Simulation summary

We ran r2SCAN+SOC on K3LiZr3S8 (space group R-3m) and found that its bandgap (r2SCAN, SOC included) is 1.25 eV.
We ran r2SCAN+SOC on monoclinic FrCuH4 (space group #12) and found that its bandgap (r2SCAN, SOC included) is 1.86 eV.
We ran r2SCAN+SOC on monoclinic RbOH·3H2O (space group #14) and found that its bandgap (r2SCAN, SOC included) is 5.32 eV.
We ran r2SCAN+SOC on tetragonal Na2ZnGeS4 (space group #82) and found that its bandgap (r2SCAN, SOC included) is 3.07 eV.
We ran r2SCAN+SOC on tetragonal CaTiN2 (space group #129) and found that its bandgap (r2SCAN, SOC included) is 1.16 eV.
We ran r2SCAN+SOC on Ag2ZrSeS2 (space group C2/m) and found that its bandgap (r2SCAN, SOC included) is 1.16 eV.
We ran r2SCAN+SOC on monoclinic C5H2Cl3N (space group #14) and found that its bandgap (r2SCAN, SOC included) is 3.51 eV.
When orthorhombic Li3GaSiO5 (space group #33) is calculated with r2SCAN+SOC, the bandgap (r2SCAN, SOC included) is 4.55 eV.